First-principles data

[DFT (PBE)] cuprite (Cu₂O), under uniaxial strain of +3% in the [110] direction: strain energy Es = 0.765 meV atom⁻¹, uniaxial stress σ (positive in tension) = 0.566 GPa